At the SevenNet-0 (machine-learned potential) level, GeSi3Ti2 in C2, #5 shows an E_f of -0.5 eV per atom. According to PET-OMAD-S (machine-learned potential), AlTa in P-6m2, #187 has an E_f of -0.2 eV per atom. Measurements on AlTa (phase not stated) find a formation enthalpy of -19.2 kcal/mol, or -0.416 eV/atom (298 K). At the PBEsol level, Co4Mn3Al in Im-3m shows an E_f of -0.2 eV per atom. According to PET-OMAD-S (machine-learned potential), C2GeSi in P-3m1, #164 (remark: doubtful: it includes the strain energy of another functional's geometry) has an E_f of 0.5 eV per atom.